- trigonal In₆W₄Se₁₇ [P3, #143]: vdW-DF3-opt2 heat of formation -0.48 eV atom⁻¹
- orthorhombic BaSrSmGaS₅ [Ima2, #46]: r2SCAN meta-GGA heat of formation -2.01 eV atom⁻¹